Relaxed structures from a DFT study of the etch step (*Ge)(*GeH)2GeF + HF(g) → (*GeH)2GeF2 + *GeH (HF breaking the Ge-Ge back bond) on Ge(110), with one H on each top Ge atom

They can include metastable forms, forms that only their symmetry keeps from distorting, and reference structures, such as a clean host or a free molecule. Many lattices were held, and may come from another functional. Learned potentials proposed many of the starting structures, and made any amorphous part.

A slab (2 F, 60 Ge and 24 H atoms), relaxed in r2SCAN+rVV10 with the first 24 atoms held:
86
Lattice="11.9997 0 0 0 11.3135 0 0 0 25" pbc="T T F"
H 2 0.518 6
H 6 0.518 6
H 10 0.518 6
H 0 3.724 6
H 4 3.724 6
H 8 3.724 6
H 2 6.175 6
H 6 6.175 6
H 10 6.175 6
H 0 9.381 6
H 4 9.381 6
H 8 9.381 6
Ge 2 1.414 7.253
Ge 6 1.414 7.253
Ge 10 1.414 7.253
Ge 0 2.828 7.253
Ge 4 2.828 7.253
Ge 8 2.828 7.253
Ge 2 7.071 7.253
Ge 6 7.071 7.253
Ge 10 7.071 7.253
Ge 0 8.485 7.253
Ge 4 8.485 7.253
Ge 8 8.485 7.253
Ge 2.001 0.001 9.238
Ge 10 0.002 9.238
Ge 0 4.243 9.238
Ge 4.001 4.244 9.24
Ge 7.998 4.244 9.24
Ge 1.999 5.656 9.238
Ge 6 5.658 9.243
Ge 10 5.656 9.238
Ge 0 9.9 9.24
Ge 3.999 9.898 9.238
Ge 8.002 9.898 9.238
Ge 6 11.311 9.234
Ge 2 1.417 11.235
Ge 6 1.418 11.227
Ge 10 1.417 11.235
Ge 0 2.833 11.238
Ge 4 2.837 11.245
Ge 7.999 2.838 11.245
Ge 1.998 7.066 11.236
Ge 6 7.064 11.246
Ge 10.002 7.065 11.236
Ge 0 8.486 11.239
Ge 3.999 8.482 11.233
Ge 8.001 8.481 11.232
Ge 2 0 13.228
Ge 9.999 0 13.227
Ge 0 4.237 13.24
Ge 4.005 4.257 13.243
Ge 7.994 4.258 13.243
Ge 1.993 5.66 13.239
Ge 10.006 5.659 13.24
Ge 0 9.898 13.237
Ge 3.988 9.885 13.232
Ge 8.012 9.884 13.232
Ge 6 11.277 13.199
Ge 5.999 5.69 13.277
Ge 5.999 1.479 15.109
Ge 1.989 1.409 15.219
Ge 10.008 1.409 15.218
Ge 3.969 2.82 15.223
Ge 8.028 2.82 15.223
Ge 11.998 2.809 15.22
Ge 2.001 7.087 15.213
Ge 10.001 7.087 15.213
Ge 0.001 8.47 15.216
Ge 3.983 8.492 15.229
Ge 8.019 8.491 15.229
Ge 6 7.133 15.265
H 3.909 9.431 16.449
H 8.092 9.43 16.448
H 1.998 0.505 16.474
H 10 0.505 16.473
H 4.009 3.709 16.488
H 7.988 3.71 16.487
H 11.998 3.706 16.482
H 2 6.178 16.466
H 5.999 6.215 16.509
H 10.001 6.178 16.466
H 0.001 9.38 16.469
F 6.002 0.417 16.58
H 6.005 10.346 17.485
F 6.005 9.538 17.966

A slab (2 F, 60 Ge and 24 H atoms), relaxed in r2SCAN+rVV10 with the first 24 atoms held:
86
Lattice="11.9997 0 0 0 11.3135 0 0 0 25" pbc="T T F"
H 2 0.518 6
H 6 0.518 6
H 10 0.518 6
H 0 3.724 6
H 4 3.724 6
H 8 3.724 6
H 2 6.175 6
H 6 6.175 6
H 10 6.175 6
H 0 9.381 6
H 4 9.381 6
H 8 9.381 6
Ge 2 1.414 7.253
Ge 6 1.414 7.253
Ge 10 1.414 7.253
Ge 0 2.828 7.253
Ge 4 2.828 7.253
Ge 8 2.828 7.253
Ge 2 7.071 7.253
Ge 6 7.071 7.253
Ge 10 7.071 7.253
Ge 0 8.485 7.253
Ge 4 8.485 7.253
Ge 8 8.485 7.253
Ge 2 0.002 9.238
Ge 10 0.001 9.239
Ge 3.997 4.245 9.24
Ge 7.997 4.244 9.239
Ge 11.998 4.242 9.238
Ge 1.997 5.658 9.238
Ge 5.997 5.658 9.241
Ge 9.998 5.656 9.237
Ge 0.001 9.899 9.241
Ge 3.998 9.897 9.24
Ge 8.002 9.896 9.242
Ge 6 11.307 9.229
Ge 2.001 1.415 11.235
Ge 6 1.418 11.216
Ge 10.003 1.415 11.237
Ge 0.002 2.836 11.241
Ge 3.998 2.835 11.244
Ge 8.002 2.833 11.238
Ge 1.999 7.065 11.239
Ge 5.994 7.066 11.242
Ge 10.001 7.069 11.232
Ge -0.001 8.487 11.24
Ge 3.996 8.487 11.242
Ge 7.998 8.483 11.242
Ge 1.995 0.008 13.235
Ge 10.003 0.003 13.235
Ge 0.004 4.245 13.243
Ge 8.002 4.258 13.231
Ge 2.003 5.663 13.247
Ge 10.009 5.665 13.234
Ge 0.001 9.897 13.239
Ge 3.987 9.896 13.245
Ge 8.011 9.892 13.243
Ge 6.001 11.288 13.19
Ge 4 4.233 13.257
Ge 5.994 5.664 13.251
Ge 6.016 1.49 15.091
Ge 1.976 1.401 15.237
Ge 10.014 1.422 15.22
Ge 0.004 2.821 15.223
Ge 8.036 2.835 15.216
Ge 2.003 7.093 15.226
Ge 5.998 7.098 15.228
Ge 9.999 7.088 15.216
Ge -0.001 8.474 15.223
Ge 4 8.488 15.238
Ge 8.002 8.479 15.233
Ge 3.964 2.798 15.255
F 6.096 0.362 16.521
H 1.94 0.481 16.473
H 10 0.522 16.478
H 4.019 3.699 16.509
H 7.984 3.723 16.481
H 11.998 3.724 16.48
H 2 6.18 16.477
H 6 6.186 16.479
H 10.005 6.171 16.465
H 3.991 9.404 16.484
H 8.013 9.391 16.481
H 11.995 9.383 16.475
H 4.87 0.493 17.541
F 4.071 0.682 18.006

A slab (2 F, 60 Ge and 24 H atoms), relaxed in r2SCAN+rVV10 with the first 24 atoms held:
86
Lattice="11.9997 0 0 0 11.3135 0 0 0 25" pbc="T T F"
H 2 0.518 6
H 6 0.518 6
H 10 0.518 6
H 0 3.724 6
H 4 3.724 6
H 8 3.724 6
H 2 6.175 6
H 6 6.175 6
H 10 6.175 6
H 0 9.381 6
H 4 9.381 6
H 8 9.381 6
Ge 2 1.414 7.253
Ge 6 1.414 7.253
Ge 10 1.414 7.253
Ge 0 2.828 7.253
Ge 4 2.828 7.253
Ge 8 2.828 7.253
Ge 2 7.071 7.253
Ge 6 7.071 7.253
Ge 10 7.071 7.253
Ge 0 8.485 7.253
Ge 4 8.485 7.253
Ge 8 8.485 7.253
Ge 2 0 9.239
Ge 10.002 0.002 9.238
Ge 3.997 4.244 9.239
Ge 7.998 4.243 9.239
Ge 11.998 4.242 9.239
Ge 1.997 5.657 9.238
Ge 5.998 5.656 9.237
Ge 9.998 5.656 9.238
Ge 0.001 9.899 9.241
Ge 4 9.897 9.242
Ge 8.004 9.898 9.241
Ge 6.002 11.309 9.23
Ge 2.001 1.411 11.239
Ge 5.999 1.416 11.219
Ge 10.003 1.416 11.235
Ge 0.002 2.835 11.242
Ge 3.997 2.833 11.239
Ge 8.001 2.833 11.24
Ge 1.997 7.066 11.235
Ge 5.999 7.071 11.234
Ge 10.001 7.068 11.236
Ge -0.001 8.488 11.24
Ge 3.995 8.485 11.243
Ge 8.002 8.487 11.241
Ge 2.001 0.001 13.24
Ge 10.005 0.007 13.234
Ge 0.003 4.243 13.245
Ge 3.995 4.246 13.241
Ge 8.006 4.246 13.24
Ge 1.996 5.668 13.241
Ge 6.001 5.655 13.231
Ge 10.006 5.664 13.24
Ge 0.001 9.897 13.242
Ge 8.007 9.904 13.238
Ge 5.995 11.296 13.199
Ge 3.994 9.886 13.251
Ge 5.999 1.468 15.125
Ge 1.994 1.419 15.226
Ge 10.013 1.419 15.223
Ge 0.004 2.817 15.226
Ge 3.979 2.825 15.234
Ge 8.024 2.819 15.226
Ge 1.993 7.075 15.233
Ge 6.011 7.118 15.185
Ge 10.001 7.09 15.221
Ge 0.003 8.474 15.224
Ge 3.987 8.473 15.249
Ge 8.014 8.496 15.228
H 6.077 6.174 16.433
F 6.005 0.368 16.519
H 1.992 0.512 16.48
H 10.008 0.511 16.476
H 0.002 3.721 16.482
H 4.006 3.726 16.49
H 7.992 3.718 16.485
H 1.972 6.156 16.473
H 9.997 6.179 16.473
H -0.001 9.383 16.476
H 4.008 9.381 16.497
H 7.999 9.397 16.483
H 4.852 6.094 17.544
F 4.129 6.033 18.129

A slab (2 F, 60 Ge and 24 H atoms), relaxed in r2SCAN+rVV10 with the first 24 atoms held:
86
Lattice="11.9997 0 0 0 11.3135 0 0 0 25" pbc="T T F"
H 2 0.518 6
H 6 0.518 6
H 10 0.518 6
H 0 3.724 6
H 4 3.724 6
H 8 3.724 6
H 2 6.175 6
H 6 6.175 6
H 10 6.175 6
H 0 9.381 6
H 4 9.381 6
H 8 9.381 6
Ge 2 1.414 7.253
Ge 6 1.414 7.253
Ge 10 1.414 7.253
Ge 0 2.828 7.253
Ge 4 2.828 7.253
Ge 8 2.828 7.253
Ge 2 7.071 7.253
Ge 6 7.071 7.253
Ge 10 7.071 7.253
Ge 0 8.485 7.253
Ge 4 8.485 7.253
Ge 8 8.485 7.253
Ge 2.001 0.001 9.239
Ge 10.001 0 9.238
Ge 0 4.241 9.24
Ge 3.998 4.243 9.24
Ge 7.999 4.243 9.24
Ge 1.998 5.656 9.237
Ge 5.999 5.656 9.237
Ge 10.001 5.656 9.238
Ge 0.001 9.899 9.24
Ge 3.999 9.897 9.242
Ge 8.003 9.898 9.24
Ge 6.001 11.308 9.229
Ge 2.001 1.409 11.241
Ge 5.997 1.412 11.219
Ge 10.001 1.413 11.236
Ge 0.001 2.831 11.242
Ge 3.998 2.831 11.241
Ge 7.999 2.829 11.239
Ge 1.998 7.066 11.235
Ge 6 7.071 11.234
Ge 10.002 7.068 11.235
Ge 0.001 8.489 11.24
Ge 3.997 8.485 11.243
Ge 8.002 8.486 11.24
Ge 2.004 0.001 13.244
Ge 10.004 0.005 13.236
Ge 0.003 4.24 13.242
Ge 3.995 4.246 13.241
Ge 8.006 4.244 13.237
Ge 1.995 5.666 13.239
Ge 6.002 5.654 13.232
Ge 10.006 5.661 13.236
Ge 0.004 9.898 13.241
Ge 8.007 9.901 13.238
Ge 5.996 11.295 13.201
Ge 3.996 9.883 13.254
Ge 5.999 1.471 15.125
Ge 1.994 1.422 15.231
Ge 10.011 1.418 15.225
Ge 0.002 2.816 15.226
Ge 3.979 2.828 15.233
Ge 8.026 2.821 15.224
Ge 1.995 7.073 15.231
Ge 6.014 7.11 15.191
Ge 10.002 7.087 15.216
Ge 0.004 8.47 15.219
Ge 8.014 8.491 15.227
Ge 3.991 8.468 15.252
H 6.075 6.165 16.44
F 6.003 0.372 16.52
H 1.995 0.517 16.485
H 10.007 0.512 16.478
H 4.01 3.733 16.488
H 7.996 3.721 16.482
H 11.996 3.723 16.481
H 1.964 6.148 16.466
H 10 6.176 16.468
H -0.001 9.377 16.474
H 4.008 9.376 16.5
H 8.002 9.392 16.481
H 4.843 6.185 17.576
F 4.111 6.19 18.152

A slab (2 F, 60 Ge and 24 H atoms), relaxed in r2SCAN+rVV10 with the first 24 atoms held:
86
Lattice="11.9997 0 0 0 11.3135 0 0 0 25" pbc="T T F"
H 2 0.518 6
H 6 0.518 6
H 10 0.518 6
H 0 3.724 6
H 4 3.724 6
H 8 3.724 6
H 2 6.175 6
H 6 6.175 6
H 10 6.175 6
H 0 9.381 6
H 4 9.381 6
H 8 9.381 6
Ge 2 1.414 7.253
Ge 6 1.414 7.253
Ge 10 1.414 7.253
Ge 0 2.828 7.253
Ge 4 2.828 7.253
Ge 8 2.828 7.253
Ge 2 7.071 7.253
Ge 6 7.071 7.253
Ge 10 7.071 7.253
Ge 0 8.485 7.253
Ge 4 8.485 7.253
Ge 8 8.485 7.253
Ge 2.001 0.001 9.239
Ge 10.001 0.002 9.24
Ge -0.001 4.239 9.241
Ge 3.996 4.243 9.244
Ge 8 4.243 9.244
Ge 1.996 5.657 9.239
Ge 5.998 5.654 9.237
Ge 10.002 5.657 9.239
Ge 0.001 9.9 9.24
Ge 4 9.896 9.24
Ge 8.005 9.896 9.24
Ge 6.003 11.305 9.222
Ge 2 1.412 11.24
Ge 5.999 1.411 11.201
Ge 9.999 1.416 11.239
Ge 0 2.834 11.246
Ge 4 2.827 11.245
Ge 7.996 2.828 11.245
Ge 1.993 7.065 11.24
Ge 6 7.063 11.235
Ge 10.008 7.066 11.24
Ge 0.001 8.497 11.245
Ge 3.997 8.478 11.237
Ge 8.003 8.477 11.236
Ge 5.999 11.26 13.14
Ge 2.016 0.001 13.237
Ge 9.986 0 13.233
Ge 4.01 4.244 13.246
Ge 7.992 4.244 13.246
Ge 2 5.659 13.246
Ge 6.001 5.67 13.248
Ge 10.001 5.66 13.246
Ge 0.002 9.914 13.244
Ge 3.995 9.876 13.242
Ge 8.005 9.877 13.239
Ge 0.001 4.235 13.255
H 6.001 0.895 14.357
Ge 2.009 1.399 15.236
Ge 9.987 1.395 15.232
Ge 11.997 2.782 15.225
Ge 1.997 7.095 15.224
Ge 5.999 7.086 15.236
Ge 10.001 7.097 15.224
Ge 0 8.483 15.215
Ge 4.001 8.476 15.239
Ge 7.995 8.477 15.238
Ge 3.837 3.005 15.351
Ge 8.161 3.005 15.352
Ge 5.999 2.341 16.311
H 3.387 4.076 16.378
H 8.615 4.073 16.38
H 2.012 0.493 16.49
H 9.986 0.49 16.486
H 11.996 3.68 16.486
H 1.974 6.201 16.487
H 6 6.157 16.475
H 10.027 6.202 16.486
H 0.002 9.387 16.472
H 4.002 9.399 16.479
H 7.994 9.401 16.477
F 5.998 0.656 16.798
F 6 3.115 17.884
